DFT results

| crystal | symmetry | case | method | Eb (lowest direct exciton) [eV] | lowest bright exciton energy [eV] | 589 nm refractive index with excitonic contributions included |
|---|---|---|---|---|---|---|
| HfAl2F8 | C2/m | -1% biaxial strain in the (010) plane | G0W0+BSE | 1.520 | 5.143 | 1.562 |